Simulation summary

SiMe4 adsorbed on bare NiAl(110) (coverage 1.08 per nm², intact) was studied in r²SCAN+rVV10, where its shortest nonbonded distance from adsorbate H to surface Ni equals 2.79 Å.